Simulation summary

[r2SCAN+rVV10] layered hexagonal (held flat) AlN with Ca on 6.25% of the cation sites and compensating vacancies on 2.08% of the N sites, stress-free, one quasi-random Al45Ca3N47 cell: volume per cation site = 20.15 Å³, c/a ratio = 1.256
[r2SCAN+rVV10] zinc blende AlN with Be on 4.17% of the cation sites and Si on 4.17% of the cation sites, stress-free, one quasi-random Al44Be2Si2N48 cell: volume per cation site = 20.48 Å³
[r2SCAN+rVV10] layered hexagonal (held flat) GaN with Zn on 8.33% of the cation sites and Ti on 8.33% of the cation sites, clamped to the wurtzite phase's (0001) plane at 0% biaxial strain, one quasi-random Ga40Zn4Ti4N48 cell: volume per cation site = 21.91 Å³, c/a ratio = 1.550, mean in-plane stress (positive if tensile) = -18.9 GPa
[r2SCAN+rVV10] wz-GaN:Mg,Hf with 8.33% Mg and 8.33% Hf as percentages of all cation sites, (0001) film under -2% biaxial strain, one quasirandom Ga40Mg4Hf4N48 supercell, lowest of the unconstrained polarization-reversal paths found, 48 f.u. reversed: volume per cation site (at the transition state) = 23.34 Å³, c/a ratio (at the transition state) = 1.702, calculated band gap (at the transition state) = 2.26 eV
[r2SCAN+rVV10] antipolar o-Hf0.5Zr0.5O2 (Pbca) with 3.12% of cation sites occupied by Ca and 6.25% by Ta, stress-free, Zr15Hf14Ta2CaO64 SQS supercell, one configuration: volume per cation site = 33.25 Å³
[r2SCAN+rVV10] polar orthorhombic (Pca21) Hf0.5Zr0.5O2 with Ge on 3.12% of the cation sites and Ce on 3.12% of the cation sites, stress-free, one quasi-random Hf15Zr15GeCeO64 cell: volume per cation site = 33.67 Å³, mean polar displacement of the anions from their fluorite sites = 0.265 Å
[r2SCAN+rVV10] GaN in the zinc blende structure with As on 4.17% of anion sites, supercell of Ga48N46As2, σ_ij = 0 for all components: volume per cation site = 23.33 Å³
[r2SCAN+rVV10] wurtzite ZnO alloyed with Ca at 16.7% of the cation sites, zero pressure, single Zn40Ca8O48 SQS realization, uniform (no nucleation or domain walls) switching through the layered hexagonal structure: volume per cation site (at the transition state) = 23.86 Å³, c/a ratio (at the transition state) = 1.296, calculated band gap (at the transition state) = 1.70 eV
[r2SCAN+rVV10] antipolar Pbca-HfO2 with 6.25% of the host cations replaced by erbium and 1.56% of the oxygen sites left vacant to compensate, coherent with the (111) plane of the polar phase at 0% biaxial strain, in its own most stable orientation, one SQS supercell (Hf30Er2O63): volume per cation site = 33.35 Å³, mean in-plane stress (positive if tensile) = 0.6 GPa
[r2SCAN+rVV10] antipolar orthorhombic (Pbca) ZrO2 with Ca on 6.25% of the cation sites and Nb on 12.5% of the cation sites, stress-free, one quasi-random Zr26Nb4Ca2O64 cell: volume per cation site = 33.58 Å³
[r2SCAN+rVV10] rock salt GaN with Li on 2.08% of the cation sites and Ti on 4.17% of the cation sites, stress-free, one quasi-random Ga45Ti2LiN48 cell: volume per cation site = 18.70 Å³
[r2SCAN+rVV10] wz-AlN:Zn,Ge with 12.5% Zn and 12.5% Ge as percentages of all cation sites, cell relaxed to zero stress, single Al36Zn6Ge6N48 SQS, lowest-energy polarization inversion path found with no imposed uniformity, 48 f.u.: volume per cation site (at the transition state) = 21.71 Å³, c/a ratio (at the transition state) = 1.626, calculated band gap (at the transition state) = 2.43 eV
[r2SCAN+rVV10] w-AlN with 2.08% P on the anion sublattice, no applied stress, Al48PN47 supercell, polarity inversion in 48 f.u. via the lowest-energy unconstrained route found: volume per cation site (at the transition state) = 21.46 Å³, c/a ratio (at the transition state) = 1.616, calculated band gap (at the transition state) = 3.76 eV
[r2SCAN+rVV10] polar orthorhombic (Pca21) HfO2 with Ti on 12.5% of the cation sites, (111) film, 0% biaxial strain, Hf28Ti4O64 SQS cell, homogeneous polarization switching via the tetragonal phase (remark: the tetragonal structure is distorted): volume per cation site (at the transition state) = 33.17 Å³, calculated band gap (at the transition state) = 3.46 eV
[r2SCAN+rVV10] B3-type ZnS with Mg at 25% cation-site occupancy, stress-free, Zn36Mg12S48 SQS supercell, one configuration: volume per cation site = 40.21 Å³
[r2SCAN+rVV10] polar orthorhombic (Pca21) HfO2 with Gd on 6.25% of the cation sites and compensating vacancies on 1.56% of the O sites, (111) film at 0% biaxial strain, one quasi-random Hf30Gd2O63 cell, uniform polarization reversal through the tetragonal structure (remark: the tetragonal structure is distorted; 4f levels left out): volume per cation site (at the transition state) = 33.68 Å³, calculated band gap (at the transition state) = 4.70 eV
[r2SCAN+rVV10] antipolar Pbca-Hf0.5Zr0.5O2 with 6.25% of the host cations replaced by lutetium and 1.56% of the oxygen sites left vacant to compensate, coherent with the (111) plane of the polar phase at -2% biaxial strain, in its own most stable orientation, one SQS supercell (Hf15Zr15Lu2O63): volume per cation site = 32.81 Å³, mean in-plane stress (positive if tensile) = -8.0 GPa
[r2SCAN+rVV10] polar orthorhombic (Pca21) ZrO2 with Ta on 6.25% of the cation sites and N on 3.12% of the anion sites, stress-free, one quasi-random Zr30Ta2O62N2 cell, uniform polarization reversal with oxygen crossing the cation planes, through Pbcm: volume per cation site (at the transition state) = 33.03 Å³, calculated band gap (at the transition state) = 3.89 eV
[r2SCAN+rVV10] wz-GaN:Mg,W with 37.5% Mg and 12.5% W as percentages of all cation sites, zero pressure, single Ga24Mg18W6N48 SQS realization, uniform (no nucleation or domain walls) switching through the layered hexagonal structure (remark: an electronic state is unsure): volume per cation site (at the transition state) = 23.14 Å³, c/a ratio (at the transition state) = 1.312, calculated band gap (at the transition state) = 0.15 eV
[r2SCAN+rVV10] tetragonal (P42/nmc) HfO2 with Ba on 3.12% of the cation sites and W on 3.12% of the cation sites, stress-free, one quasi-random Hf30BaWO64 cell (remark: the tetragonal cell is distorted, and is tetragonal only on average): volume per cation site = 33.69 Å³
[r2SCAN+rVV10] polar orthorhombic (Pca21) HfO2 with Sc on 12.5% of the cation sites and W on 6.25% of the cation sites, stress-free, one quasi-random Hf26Sc4W2O64 cell: volume per cation site = 32.94 Å³, mean polar displacement of the anions from their fluorite sites = 0.272 Å
[r2SCAN+rVV10] layered hexagonal (held flat) Zn0.67Mg0.33O with Al on 8.33% of the cation sites and compensating vacancies on 4.17% of the cation sites, stress-free, one quasi-random Zn26Mg16Al4O48 cell: volume per cation site = 21.71 Å³, c/a ratio = 1.264
[r2SCAN+rVV10] polar orthorhombic (Pca21) ZrO2 with Mg on 3.12% of the cation sites, compensating vacancies on 1.56% of the O sites and uncompensated vacancies on 3.12% of the O sites, stress-free, one quasi-random Zr31MgO61 cell, uniform polarization reversal with the polar and spacer layers swapping roles: volume per cation site (at the transition state) = 33.76 Å³, calculated band gap (at the transition state) = 1.44 eV
[r2SCAN+rVV10] vacancy-compensated Eu-doped Pca2₁ HfO2, Eu on 12.5% of cation sites and vacancies on 3.12% of O sites, cell relaxed to zero stress, single Hf28Eu4O62 SQS, lowest-energy polarization inversion path found with no imposed uniformity, 32 f.u. (remark: 4f levels left out): volume per cation site (at the transition state) = 34.28 Å³, calculated band gap (at the transition state) = 4.27 eV